Calculations on one impact of a neutral 50 eV Ar atom on H-terminated Si(111) with 7.8 H per nm² replaced by F (incident along the normal, on a line that passes 1.72 Å from F 1.6 Å above the top and 1.72 Å from Si at the top, slab at 0 K, depths below the host's highest atom, negative above it) with r2SCAN molecular dynamics (remark: one trajectory, not a mean) yield a ΔPE at 0.8 fs of -0.02 eV, a ΔPE at 5 fs of 0.07 eV, a ΔPE at 9.2 fs of 0.75 eV, a ΔPE at 13.4 fs of 2.72 eV, a ΔPE at 17.7 fs of 4.43 eV and a ΔPE at 22.1 fs of 7.23 eV.